When Ti2HfZn3 (P4/mmm) is calculated with PBEsol+DMFT, the maximum PM-phase persistent d-shell moment is 0.166 μ_B, the max. d-shell μ_inst is 1.740 μ_B and the quasiparticle mass enhancement factor m*/m_b is 1.203. When Y6Al2C (Fm-3m) is calculated with GGA-PBEsol, the volume per atom is 24.5 A^3/atom. When MgCu2Se2 (P-3m1) is calculated with HSE, the ρ is 5.705 g/cm^3, the mean nearest-neighbour (NN) spacing is 2.519 Å, the length of lattice vector a is 3.970 Å, the cell parameter along the c axis is 6.596 Å and the ⟨d_NN⟩ (Mg site, 6-fold coordination) is 2.750 Å. We ran WC on LaZn3Al (I4mm) and found that its volume per atom is 19.3 A^3/atom. We ran r²SCAN on AgAl3As2Se2 (P-4m2) and found that its electron effective mass is 0.16 mₑ. When LiSr2AgO4 (P4/mmm) is calculated with HSE (remark: without LO-TO splitting), the highest optical phonon frequency at Γ is 602 cm^-1. We ran BLYP+U on PtNi3O6 (R3) and found that its magnetization M is 0.01 μB/atom. When HfSnS2 (R-3m) is calculated with HSE (remark: without LO-TO splitting), the highest optical phonon frequency at Γ is 351 cm^-1. We ran GGA-PBEsol on Ca2H2O2ClBr (P3m1) and found that its calculated minimum direct energy gap is 4.464 eV. When HfNiSi4 (R-3m) is calculated with HSE12s, the calculated band gap is 0.00 eV. When LiAgF2 (R-3m) is calculated with SevenNet-l3i5 (machine-learned potential), the E_f is -1.99 eV/atom. When GaAl3As3Sb (Cm) is calculated with GGA-PBEsol, the longitudinal acoustic velocity (polycrystalline average) is 5.213 km/s, the polycrystalline transverse sound velocity is 2.952 km/s and the Debye temperature Θ_D from the average sound velocity is 337.8 K. We ran GGA-PBEsol on Mg2Pb3 (R-3m) (shear strain of +3.6% between the [0001] and [11-20] directions) and found that its mean nearest-neighbour (NN) spacing is 3.161 Å, its minimum distance from Pb to its nearest neighbors is 3.144 Å and its first-shell Pb bond distance (max.) is 3.756 Å. We ran HSE on CdAlSbSe (R3m) ((0001) in-plane biaxial strain of -3.6%) and found that its calculated band gap is 1.06 eV. When MnFe2ZnN (P4/mmm) ((110) in-plane biaxial strain of +1%) is calculated with r²SCAN (remark: without LO-TO splitting), the highest optical phonon frequency at Γ is 719 cm^-1. When Hg3SeTe2 (P3m1) is calculated with r²SCAN, the E_f is -0.20 eV/atom. When CdZn3S3Se (R3m) is calculated with SOGGA, the E_f is -0.67 eV/atom. We ran PET-OMat-S (machine-learned potential) on Ca2PtP (Amm2) and found that its volume per atom is 23.3 A^3/atom. When Sr2LuAsO6 (Fm-3m) is calculated with GGA-PBEsol, the Poisson's ratio (Voigt–Reuss–Hill average) is 0.263, the longitudinal acoustic velocity (polycrystalline average) is 6.428 km/s, the polycrystalline transverse sound velocity is 3.646 km/s and the Debye temperature Θ_D from the average sound velocity is 517.9 K. We ran PET-OMat-S (machine-learned potential) on Nb3Mo3CuAl (Pmm2) and found that its E_f is -0.02 eV/atom. When VTaP2 (Imm2) (on the lattice of VMoP2) is calculated with r²SCAN, the electronic density of states near the Fermi level (within about 0.2 eV) is 0.197 states/eV per atom, the average v_F is 2.853 10⁵ m/s, the direction-averaged Drude plasma frequency is 1.746 eV and the orientationally averaged ρλ figure of merit is 71.96 10⁻¹⁶ Ω m². We ran GGA-PBEsol on CuMgZnAlS4 (I-4) and found that its ε_s is 8.3. We ran HSE on Hg7Se6Te (R3m) (external pressure of 1 GPa) and found that its calculated band gap is 0.00 eV. When Hg4SSeTe2 (Amm2) is calculated with GGA-PBEsol, the bulk elastic modulus is 48 GPa. We ran HSE on Mo4ZrN4 (I4/m) and found that its electronic density of states near the Fermi level (within about 0.2 eV) is 0.339 states/eV per atom. We ran PBEsol on HSE06 bands + SOC on Li3N (Pm-3m) (under uniaxial strain of -2% in the [001] direction) and found that its 300 K electron mobility averaged over x, y and z is 496.9 cm²/(V s), its electron mobility parallel to the applied stress at room temperature is 496.6 cm²/(V s), its mean transverse electron mobility (⊥ to the loading axis, 300 K) is 497.0 cm²/(V s), its p-type carrier mobility at room temperature (orientational average) is 32.68 cm²/(V s), its hole mobility along the stress direction at room temperature is 29.86 cm²/(V s) and its average hole mobility perpendicular to the stress at room temperature is 34.09 cm²/(V s). When KCuS (P-6m2) is calculated with DFT-LDA, the Debye temperature Θ_D from the average sound velocity is 359.4 K. When rhombohedral KNbO3 (R3m) ((11-20) in-plane biaxial strain of -2%) is calculated with r2SCAN+D3(BJ), the strain energy per atom is 9.033 meV per atom and the mean biaxial stress (tension positive) is -6.044 GPa. We ran GGA-PBEsol on MgZn3S3Se (P3m1) and found that its E_f is -0.92 eV/atom. When CoPd7 (Fm-3m) is calculated with GGA-PBEsol (remark: without LO-TO splitting), the highest optical phonon frequency at Γ is 249 cm^-1. When Tl2In3P3S3 (Pm) is calculated with r²SCAN, the mean In–neighbor distance (4 nearest neighbors) is 2.532 Å and the mean Tl–neighbor distance (4 nearest neighbors) is 2.588 Å. When Ta6NiPt3 (Amm2) ((100) in-plane biaxial strain of -1.5%) is calculated with GGA-PBEsol, the electronic density of states near the Fermi level (within about 0.2 eV) is 0.740 states/eV per atom, the strain energy per atom is 9.843 meV per atom and the mean biaxial stress (tension positive) is -6.812 GPa.